## chalcopyrite AgInS2 (I-42d)
r2SCAN meta-GGA results
lattice thermal conductivity in its best direction at 300 K by the Boltzmann equation in r2SCAN: 1.00 W/(m K)

## ThRu2Ge2 (I4/mmm)
rev-vdW-DF2 results
net moment: 0.00 μB per atom